DFT results

harmonic transition-state theory on r2SCAN+rVV10//rev-vdW-DF2 predicts that H loss from SiH2Cl2* to give SiHCl2* and H* on the Si-terminated (111) facet of CoSi2 already carrying 9.0 Cl adatoms per nm² (A = 1.12 nm²) (remark: the same calculation in rev-vdW-DF2 missed its lab check on clean surfaces' barriers; the surface itself rearranges; the layer rearranges into a higher form than its reference, and a lower one may exist; may include a further rebuilding of the surface; a lower path may have been missed) has a log10(k1/s⁻¹), forward step, T = 200 °C of -15.6, a log10(k1/s⁻¹), forward step, T = 300 °C of -10.8, a log10(k1/s⁻¹), forward step, T = 400 °C of -7.5, a log10 of the reverse rate coefficient in s⁻¹ per surface site at 300 °C, for unit coverages of the reacting species of -6.2 and a log10 of the reactive sticking coefficient at 300 °C, neglecting site blocking by the layer of -24.4.

harmonic transition-state theory on r2SCAN+rVV10//rev-vdW-DF2 predicts that loss of the cyclic C(CH2CH2)CHCHCHCH ligand from adsorbed Ir(cyclo-C(CH2CH2)CHCHCHCH) to the Ir(100) surface, leaving Ir* (remark: the same calculation in rev-vdW-DF2 missed its lab check on barriers; an adsorbate's ring lies on the surface, and has nearly left its metal; the surface itself rearranges; the barrier may be far too high, as the path may not begin at the reactant's lowest pose; only an estimate, as no saddle converged) has a log10(k1/s⁻¹), forward step, T = 200 °C of 4.9, a log10(k1/s⁻¹), forward step, T = 300 °C of 6.2 and a log10(k1/s⁻¹), forward step, T = 400 °C of 7.1.

harmonic transition-state theory on optB88-vdW//rev-vdW-DF2 predicts that the reaction Hf(CpH)Cl2* → HfCl2* + CpH* on Hf/N-terminated HfN(100) (remark: the same calculation in rev-vdW-DF2 missed its lab check on barriers; only an estimate, as no saddle converged) has a log10(k1/s⁻¹), forward step, T = 200 °C of 3.6, a log10(k1/s⁻¹), forward step, T = 300 °C of 5.2, a log10(k1/s⁻¹), forward step, T = 400 °C of 6.3 and a log10 of the reverse rate coefficient in s⁻¹ per surface site at 300 °C, for unit coverages of the reacting species of 8.5.

harmonic transition-state theory on optB88-vdW//rev-vdW-DF2 predicts that the H-transfer step from adsorbed CHCHCHCHCHC to the Pt(111) surface, CHCHCHCHCHC* → CHCCHCHCHC* + H* (remark: the same calculation in rev-vdW-DF2 missed its lab check on barriers) has a log10(k1/s⁻¹), forward step, T = 200 °C of 6.8, a log10(k1/s⁻¹), forward step, T = 300 °C of 8.1, a log10(k1/s⁻¹), forward step, T = 400 °C of 9.0 and a log10 of the reverse rate coefficient in s⁻¹ per surface site at 300 °C, for unit coverages of the reacting species of 4.3.

harmonic transition-state theory on optB88-vdW//rev-vdW-DF2 gives the reaction Al(C2H5)3* → Al(C2H5)2* + C2H5* on Al-terminated RuAl(100) precovered with 2.5 Me-amd per nm² (1.61 nm² cell, Me-amd: N,N'-dimethylacetamidinate) (remark: the same calculation in rev-vdW-DF2 missed its lab check on clean surfaces' barriers; the layer rearranges into a higher form than its reference, and a lower one may exist; may be too fast, as any rise to the separated fragments isn't counted) a log10(k1/s⁻¹), forward step, T = 200 °C of 4.3, a log10(k1/s⁻¹), forward step, T = 300 °C of 5.8, a log10(k1/s⁻¹), forward step, T = 400 °C of 6.9 and a log10 of the reactive sticking coefficient at 300 °C, neglecting site blocking by the layer of -6.0.

harmonic transition-state theory on r2SCAN+rVV10//rev-vdW-DF2 predicts that the reaction Ru(acac)2(CO)2* + O* → Ru(acac)2(CO)* + CO2* on Ru(0001) precovered with 5.0 O per nm² (1.59 nm² cell, acac: acetylacetonate) (remark: the same calculation in rev-vdW-DF2 missed its lab check on clean surfaces' barriers; the barrier may be too low, as DFT didn't follow the whole path; DFT didn't follow the whole path; may be too fast, as any rise to the separated fragments isn't counted) has a log10 of the forward rate constant in s⁻¹ at 200 °C, per site at unit coverages of -5.4, a log10 of the forward rate constant in s⁻¹ at 300 °C, per site at unit coverages of -2.2 and a log10 of the forward rate constant in s⁻¹ at 400 °C, per site at unit coverages of 0.1.

harmonic transition-state theory on r2SCAN+rVV10//rev-vdW-DF2 predicts that the surface reaction SiH3CH3* → SiH2CH3* + H* on the silicon-terminated (111) face of C54-phase TiSi2 at an initial N(CH3)2 coverage of 3.7 per nm² (A = 1.36 nm²) (remark: the same calculation in rev-vdW-DF2 missed its lab check on clean surfaces' barriers; the barrier may be too high, as the path starts above the reactants' lowest state; the layer rearranges into a higher form than its reference, and a lower one may exist) has a log10(k1/s⁻¹), forward step, T = 200 °C of 3.4, a log10(k1/s⁻¹), forward step, T = 300 °C of 4.7, a log10(k1/s⁻¹), forward step, T = 400 °C of 5.6, a log10 of the reverse rate coefficient in s⁻¹ per surface site at 300 °C, for unit coverages of the reacting species of 4.8 and a log10 of the reactive sticking coefficient at 300 °C, neglecting site blocking by the layer of -8.0.

harmonic transition-state theory on r2SCAN+rVV10//rev-vdW-DF2 predicts that the reaction Rh(acac)3* → Rh(acac)2* + acac* on Rh(211) precovered with 1.1 acac per nm² (1.78 nm² cell, acac: acetylacetonate) (remark: the same calculation in rev-vdW-DF2 missed its lab check on clean surfaces' barriers; DFT didn't follow the whole path; the slab's lower magnetic state isn't used; may be too fast, as any rise to the separated fragments isn't counted) has a log10(k1/s⁻¹), forward step, T = 200 °C of -0.6, a log10(k1/s⁻¹), forward step, T = 300 °C of 1.9 and a log10(k1/s⁻¹), forward step, T = 400 °C of 3.7.

harmonic transition-state theory on rev-vdW-DF2 predicts that the surface reaction cyclo[CH2CH2CHCHCH2CHCHCH]ad → cyclo[CH2CHCHCH2CHCHCHCH]ad + Had on Al/Cu-terminated θ-CuAl2(101) (remark: this method missed its lab check on barriers) has a log10(k1/s⁻¹), forward step, T = 200 °C of 2.9, a log10(k1/s⁻¹), forward step, T = 300 °C of 4.8 and a log10(k1/s⁻¹), forward step, T = 400 °C of 6.1.

harmonic transition-state theory on r2SCAN+rVV10//rev-vdW-DF2 gives the reaction HfCl4* + SiI3* → HfCl3* + SiClI3* on HfSi(210) with Si termination (axis convention b < c < a) (remark: the same calculation in rev-vdW-DF2 missed its lab check on barriers; an adsorbate has partly split; close to its periodic image, so may depend on the cell's size; the barrier may be too low, as DFT didn't follow the whole path; a much lower path may exist) a log10 of the forward rate constant in s⁻¹ at 200 °C, per site at unit coverages of -6.6, a log10 of the forward rate constant in s⁻¹ at 300 °C, per site at unit coverages of -3.3 and a log10 of the forward rate constant in s⁻¹ at 400 °C, per site at unit coverages of -0.9.

harmonic transition-state theory on RPBE//rev-vdW-DF2 predicts that MoF5* + H* → MoF4* + HF* on Si-terminated tetragonal MoSi2(112) at a precoverage of 7.3 H/nm² (A = 1.24 nm²) (remark: the surface itself rearranges; the layer rearranges into a higher form than its reference, and a lower one may exist; the path may rise further; only an estimate, as no saddle converged; may be too fast, as any rise to the separated fragments isn't counted; further bonds break past the saddle) has a log10 of the forward rate constant in s⁻¹ at 200 °C, per site at unit coverages of -5.4, a log10 of the forward rate constant in s⁻¹ at 300 °C, per site at unit coverages of -2.1 and a log10 of the forward rate constant in s⁻¹ at 400 °C, per site at unit coverages of 0.3.

harmonic transition-state theory on r2SCAN+rVV10//rev-vdW-DF2 predicts that the CH2* → CH* + H* step on Al-terminated D0₂₃-ZrAl3(110) (remark: the same calculation in rev-vdW-DF2 missed its lab check on barriers) has a log10(k1/s⁻¹), forward step, T = 200 °C of 0.9, a log10(k1/s⁻¹), forward step, T = 300 °C of 3.1, a log10(k1/s⁻¹), forward step, T = 400 °C of 4.6 and a log10 of the reverse rate coefficient in s⁻¹ per surface site at 300 °C, for unit coverages of the reacting species of 4.5.

harmonic transition-state theory on r2SCAN+rVV10//rev-vdW-DF2 predicts that MoOF4* → MoF4* + O* on Mo(110) already carrying 10.7 × 10¹⁴ Si adatoms/cm² (A = 1.12 nm²) (remark: the same calculation in rev-vdW-DF2 missed its lab check on clean surfaces' barriers; the path may rise further; only an estimate, as no saddle converged; may be too fast, as any rise to the separated fragments isn't counted; further bonds break past the saddle) has a log10(k1/s⁻¹), forward step, T = 200 °C of 8.9, a log10(k1/s⁻¹), forward step, T = 300 °C of 9.4, a log10(k1/s⁻¹), forward step, T = 400 °C of 9.8 and a log10 of the fraction of gas-phase collisions with the surface that lead to reaction at 300 °C of 0.0.

harmonic transition-state theory on RPBE//rev-vdW-DF2 gives the elementary step SiHCl3* → SiHCl2* + Cl* on NiSi(111) (Ni/Si termination) precovered with 1.9 cyclopentadienyl (Cp) per nm² (A = 1.54 nm²) (remark: the surface itself rearranges; the layer rearranges into a higher form than its reference, and a lower one may exist; a lower path, on which other bonds change too, may exist; the saddle is mainly another motion than the bond's breaking; the reactant is unbound in this method, so this means little) a log10(k1/s⁻¹), forward step, T = 200 °C of -4.5, a log10(k1/s⁻¹), forward step, T = 300 °C of -1.7 and a log10(k1/s⁻¹), forward step, T = 400 °C of 0.3.

harmonic transition-state theory on optB88-vdW//rev-vdW-DF2 gives *SiCl2CH3 → *SiClCH3 + *Cl on the Si/Ti-terminated Ti5Si3(0001) facet (remark: the same calculation in rev-vdW-DF2 missed its lab check on barriers; the program warned about an electronic state; no saddle was found on the path) a log10(k1/s⁻¹), forward step, T = 200 °C of 8.1, a log10(k1/s⁻¹), forward step, T = 300 °C of 9.2, a log10(k1/s⁻¹), forward step, T = 400 °C of 10.0 and a log10 of the reverse rate coefficient in s⁻¹ per surface site at 300 °C, for unit coverages of the reacting species of -1.0.

harmonic transition-state theory on RPBE//rev-vdW-DF2 gives the cleavage of CH3CHC* into CH2CHC* and H* on Al/Cu-terminated η2-CuAl(001) (setting with b shortest and a longest) (remark: the barrier may be too low, as DFT didn't follow the whole path) a log10(k1/s⁻¹), forward step, T = 200 °C of -1.1, a log10(k1/s⁻¹), forward step, T = 300 °C of 1.2, a log10(k1/s⁻¹), forward step, T = 400 °C of 2.8 and a log10 of the reverse rate coefficient in s⁻¹ per surface site at 300 °C, for unit coverages of the reacting species of 6.2.